Computed values

With ωB97M-V//r²SCAN+rVV10, we obtain for the reaction Ru(PhEt)(Et-chd) → Ru(PhEt)* + Et-chd (Ru(PhEt)(Et-chd) = (1-ethyl-1,4-cyclohexadiene)(ethylbenzene)ruthenium) on bare amorphous HfO2 substrate (surface cell area 1.19 nm²) (remark: r2SCAN+rVV10 missed its lab check on barriers; a lower path may exist; crowded by its periodic images; one patch of a glass that a learned potential made) an activation barrier (from the adsorbed state) of 1.63 eV and a transition-state energy (relative to the separated reactants) of -0.22 eV.

Calculations on the reaction Ru(C6H6)* + H2 → RuH(C6H6·H)* on hydroxylated monoclinic ZrO2(-111), with 4.5 bridging OH per nm², carrying the product of Ru(C6H6)(chd) → Ru(C6H6)* + chd (1.33 nm² cell) with r²SCAN+rVV10 (remark: not checked against measurements; a lower path may exist) yield an activation barrier (from the adsorbed state) of 0.46 eV and a transition-state energy (relative to the separated reactants) of 0.28 eV.

Calculations on the reaction O-H* + Ru(EtCp)2 → O-Ru(EtCp)* + EtCpH (Ru(EtCp)2 = bis(ethylcyclopentadienyl)ruthenium) on (0001) facet of hexagonal La2O3 bearing 10.0 hydroxyl (OH) groups per square nanometer (surface cell area 1.20 nm²) with optB88-vdW//r²SCAN+rVV10 (remark: r2SCAN+rVV10 missed its lab check on barriers; the slab has a lower form; the surface has many forms, and lower ones may exist) yield an activation barrier (from the adsorbed state) of 2.18 eV and a transition-state energy (relative to the separated reactants) of 1.08 eV.

Calculations on the reaction Ru(C5H5)(CO)2* + H2 → RuH(C5H5)(CO)2* + H* (with that H on an atom that held the fragment, and then RuC7H6O2 leaves to the gas) on amorphous WO3 with 4.1 OH per nm² (a model of tungsten's native oxide), carrying the product of O-H* + RuCpEt(CO)2 → O-Ru(C5H5)(CO)2* + C2H6 (surface cell area 1.46 nm²) with optB88-vdW//r²SCAN+rVV10 (remark: not checked against measurements; one patch of a glass that a learned potential made; the precursor's own reaction is doubtful) yield an activation barrier (from the adsorbed state) of 1.16 eV, a transition-state energy (relative to the separated reactants) of 1.04 eV, a reaction energy (from the separated reactants to the adsorbed products, with the surface annealed) of -0.12 eV, a reaction energy (from the separated reactants to the separated products, with the surface annealed) of 0.88 eV and a desorption energy of the gaseous product of 1.00 eV.

Calculations on the reaction O-H* + MoO2(acac)2 → O-MoO2(acac)* + Hacac (MoO2(acac)2 = bis(acetylacetonato)dioxomolybdenum) at a full inhibitor layer of acetylacetone (enol) (bound by Hacac + OH* → C5H7O2* + H2O; 3.6 per nm²) on a-Al2O3 with a surface OH coverage of 7.2 per nm² (surface cell area 1.11 nm²) with r²SCAN+rVV10 (remark: not checked against measurements; crowded by its periodic images; one patch of a glass that a learned potential made; the slab has a lower form) yield an activation barrier (from the adsorbed state) of 2.38 eV.

With optB88-vdW//r²SCAN+rVV10, we obtain for the reaction Si-H* + MoO2Cl2 → Si-Cl* + MoHO2Cl on Si0.5Ge0.5(100)-(2×1), with one H on each dimer atom (1.22 nm² cell) (remark: r2SCAN+rVV10 missed its lab check on barriers; one random arrangement of the alloy) an activation barrier (from the adsorbed state) of 0.91 eV and a transition-state energy (relative to the separated reactants) of 0.38 eV.

With optB88-vdW//r²SCAN+rVV10, we obtain for the reaction Mo(cht)(CO)2* + H2 → MoH(cht)(CO)2* + H* (with that H on an atom that held the fragment) on amorphous MoO3 with 4.1 OH per nm² (a model of molybdenum's native oxide), carrying the product of Mo(cht)(CO)3 → Mo(cht)(CO)2* + CO (surface cell area 1.46 nm²) (remark: not checked against measurements; a higher saddle may lie on the way; a lower path may exist; a spin crossing wasn't calculated; one patch of a glass that a learned potential made; the adsorbed and transition states count from slightly different forms of the surface; the precursor's own reaction is doubtful; the reference surface relaxed to a lower form; the surface rearranged as it relaxed) an activation barrier (from the adsorbed state) of 2.04 eV.

Calculations on the reaction HfCp(NMe2)3 → C11H22HfN3* + H* (by C-H scission; HfCp(NMe2)3 = (cyclopentadienyl)tris(dimethylamido)hafnium) on clean Cu(100) (surface cell area 1.01 nm²) with rev-vdW-DF2//r²SCAN+rVV10 (remark: r2SCAN+rVV10 missed its lab check on barriers; crowded by its periodic images; the adsorbed molecule has a nearly broken bond) yield an activation barrier (from the adsorbed state) of 1.20 eV.

Calculations on the reaction [C8H17S]* + Ru(tmm)(CO)3 → [C8H17S]Ru(tmm)(CO)2* + CO (Ru(tmm)(CO)3 = tricarbonyl(trimethylenemethane)ruthenium) at a full inhibitor layer of 1-octanethiol (bound by OctSH → C8H17S* + ½ H2; 5.6 per nm²), less one molecule per cell, on clean TiN(100) surface (surface cell area 1.78 nm²) with optB88-vdW//r²SCAN+rVV10 (remark: not checked against measurements; from a constrained structure, not a true saddle; its electronic state is in doubt; the reference layer relaxed to a lower form) yield an activation barrier (from the adsorbed state) of 3.43 eV.

Calculations on the reaction C2H3O2* + NH3 → AcOH + NH2* at a full inhibitor layer of acetic acid (bound by AcOH + OH* → C2H3O2* + H2O; 0.7 per nm²) on methylated amorphous SiO2 (a model of SiOCH), with 2.8 Si-CH3 and 1.4 OH per nm² (1.45 nm² cell) with rev-vdW-DF2//r²SCAN+rVV10 (remark: r2SCAN+rVV10 missed its lab check on layers' densities and losses; a higher saddle may lie on the way; one patch of a glass that a learned potential made; the slab may have a lower form) yield an activation barrier (from the adsorbed state) of 0.62 eV and a transition-state energy (relative to the separated reactants) of 0.27 eV.

Calculations on the reaction C2H5* → C2H4 + H* at a full inhibitor layer of iodoethane (bound by EtI → C2H5* + I*; 2.6 per nm²) on clean Mo(110) (surface cell area 1.54 nm²) with RPBE//r²SCAN+rVV10 (remark: r2SCAN+rVV10 missed its lab check on layers' densities and losses) yield an activation barrier of 0.34 eV, a reaction energy (to the adsorbed products) of 0.08 eV, a reaction energy (to the separated products) of 0.25 eV and a desorption energy of the gaseous product of 0.16 eV.

Calculations on the reaction Ru(dmbd)(CO)3 → Ru(dmbd)(CO)2* + CO (Ru(dmbd)(CO)3 = tricarbonyl(2,3-dimethylbutadiene)ruthenium) on Si(100)-(2×1), with one NH2 and one H on each dimer, and every NH2 on the same side of the row (1.18 nm² cell) with rev-vdW-DF2//r²SCAN+rVV10 (remark: r2SCAN+rVV10 missed its lab check on barriers) yield an activation barrier (from the adsorbed state) of 1.61 eV and a transition-state energy (relative to the separated reactants) of 1.05 eV.

With rev-vdW-DF2//r²SCAN+rVV10, we obtain for the reaction O-H* + MoOCl4 → O-MoOCl3* + HCl on a-InGaZnO4 with a surface OH coverage of 6.9 per nm² (surface cell area 1.16 nm²) (remark: r2SCAN+rVV10 missed its lab check on barriers; a higher saddle may lie on the way; an unconfirmed saddle; includes a rearrangement of the surface; one patch of a glass that a learned potential made; the adsorbed molecule has a nearly broken bond; the slab has a lower form) an activation barrier (from the adsorbed state) of 1.66 eV.

With r²SCAN+rVV10, we obtain for the reaction Ru(tmm)(CO)3 → C7H5O3Ru* + H* (by C-H scission, on the surface's metal atoms; Ru(tmm)(CO)3 = tricarbonyl(trimethylenemethane)ruthenium) on clean β-Mo2N-type tetragonal W2N(001) (surface cell area 1.46 nm²) (remark: this method missed its lab check on barriers; the adsorbed molecule has a nearly broken bond; the slab has a lower form) an activation barrier (from the adsorbed state) of 0.59 eV.

With r²SCAN+rVV10, we obtain for the reaction Ru(EtCp)* + H2 → RuH(EtCp)* + H* (with that H on an atom that held the fragment) on Cu2O(100) with 5.6 bridging OH per nm² (a model of copper's native oxide), carrying the product of O-H* + Ru(EtCp)(dmpd) → O-Ru(EtCp)* + Hdmpd (surface cell area 1.43 nm²) (remark: not checked against measurements; the precursor's own reaction is doubtful) an activation barrier (from the adsorbed state) of 0.96 eV, a transition-state energy (relative to the separated reactants) of 0.87 eV and a reaction energy (from the separated reactants to the adsorbed products, with the surface annealed) of -0.19 eV.

With RPBE//r²SCAN+rVV10, we obtain for the reaction SiMe2(NMe2)2 → SiMe2(NMe2)* + NMe2* (SiMe2(NMe2)2 = bis(dimethylamino)dimethylsilane) on clean c-TaN(100), distorted (surface cell area 1.54 nm²) (remark: r2SCAN+rVV10 missed its lab check on barriers; a structure isn't fully relaxed; its electronic state is in doubt; the ideal slab's distortion is peculiar to this cell) an activation barrier (from the adsorbed state) of 0.04 eV and a transition-state energy (relative to the separated reactants) of 0.40 eV.

With rev-vdW-DF2//r²SCAN+rVV10, we obtain for the reaction Mo(PhEt)(PhEt·H)* + H2 → MoH(PhEt)* + PhEt·H2 on a-TiO2 (4.1 OH/nm²) bearing O-Mo(PhEt)(PhEt·H)* formed by O-H* + Mo(PhEt)2 → O-Mo(PhEt)(PhEt·H)* (surface cell area 1.46 nm²) (remark: not checked against measurements; a lower path may exist; one patch of a glass that a learned potential made; other bonds change too; the precursor's own reaction is doubtful) an activation barrier (from the adsorbed state) of 0.84 eV and a transition-state energy (relative to the separated reactants) of 0.75 eV.

Calculations on the reaction Ru(acac)2(CO)2 → Ru(acac)2(CO)* + CO (Ru(acac)2(CO)2 = bis(acetylacetonato)dicarbonylruthenium) on amorphous Si3N4, surface groups: 4.3 NH2/nm² + 4.3 NH/nm² (surface cell area 2.33 nm²) with optB88-vdW//r²SCAN+rVV10 (remark: r2SCAN+rVV10 missed its lab check on barriers; its edge-sharing tetrahedra may be unusually reactive; one patch of a glass that a learned potential made; the saddle may be that of another motion; the slab has a lower form) yield an activation barrier (from the adsorbed state) of 1.91 eV and a transition-state energy (relative to the separated reactants) of 0.70 eV.

With r²SCAN+rVV10, we obtain for the reaction MoO2Br2 → MoO2Br* + Br* on OH-terminated disordered RuO2 layer on Ru(0001) at 3.8 OH/nm², modelling native ruthenium oxide (surface cell area 1.57 nm²) (remark: this method missed its lab check on barriers; includes a change of the surface's moments; one patch of a glass that a learned potential made; the adsorbed molecule has a nearly broken bond; the saddle may be that of another motion) an activation barrier (from the adsorbed state) of 1.36 eV.

Calculations on the reaction Ru(cymene)(chd) → Ru(cymene)* + chd (Ru(cymene)(chd) = (1,3-cyclohexadiene)(p-cymene)ruthenium) on a-Ta2O5 with a surface OH coverage of 4.7 per nm² (surface cell area 1.27 nm²) with optB88-vdW//r²SCAN+rVV10 (remark: r2SCAN+rVV10 missed its lab check on barriers; a lower path may exist; one patch of a glass that a learned potential made; the slab has a lower form) yield an activation barrier (from the adsorbed state) of 2.25 eV and a transition-state energy (relative to the separated reactants) of 0.62 eV.

With r²SCAN+rVV10, we obtain for the reaction MoO2Cl2 → MoO2Cl* + Cl* on cobalt (0001) with 100% of its fcc hollows filled by adsorbed H (surface cell area 0.84 nm²) (remark: this method missed its lab check on barriers; an unconfirmed saddle) an activation barrier (from the adsorbed state) of 1.26 eV and a transition-state energy (relative to the separated reactants) of 0.80 eV.

With RPBE//r²SCAN+rVV10, we obtain for the reaction C9H22NO3Si* → C9H21NO3Si + H* at a full inhibitor layer of (3-aminopropyl)triethoxysilane (bound by APTES → SiC9H22NO3* + ½ H2; 1.3 per nm²) on clean Ru(0001) (surface cell area 1.57 nm²) (remark: r2SCAN+rVV10 missed its lab check on layers' densities and losses) an activation barrier of 0.59 eV, a reaction energy (to the adsorbed products) of -0.19 eV, a reaction energy (to the separated products) of -0.62 eV and a desorption energy of the gaseous product of -0.43 eV.

With RPBE//r²SCAN+rVV10, we obtain for the reaction C3H7O* → C3H6O + H* at a full inhibitor layer of isopropanol (bound by iPrOH → C3H7O* + ½ H2; 4.0 per nm²) on clean W(110) (surface cell area 1.48 nm²) (remark: r2SCAN+rVV10 missed its lab check on layers' densities and losses) an activation barrier of 1.15 eV, a reaction energy (to the adsorbed products) of 0.54 eV, a reaction energy (to the separated products) of 0.00 eV and a desorption energy of the gaseous product of -0.54 eV.

With RPBE//r²SCAN+rVV10, we obtain for the reaction Ru(tmm)(CO)3 → Ru(tmm)(CO)2* + CO* (with further changes of bonds; Ru(tmm)(CO)3 = tricarbonyl(trimethylenemethane)ruthenium) on unpassivated (111)-oriented CoSi2 with a terminal Si-Co-Si trilayer (surface cell area 1.10 nm²) (remark: r2SCAN+rVV10 missed its lab check on barriers; a higher saddle may lie on the way; a lower path may exist; a lower, reacted state exists; includes a rearrangement of the surface; the adsorbed molecule has a nearly broken bond) an activation barrier (from the adsorbed state) of 0.82 eV.

Calculations on the reaction Ge-H* + MoO2Cl2 → Ge-MoO2Cl* + HCl on Ge(100)-(2×1):H with one H per dimer atom (surface cell area 1.28 nm²) with HSE06-D3(BJ)//r²SCAN+rVV10 (remark: r2SCAN+rVV10 missed its lab check on barriers) yield an activation barrier (from the adsorbed state) of 1.07 eV and a transition-state energy (relative to the separated reactants) of 0.39 eV.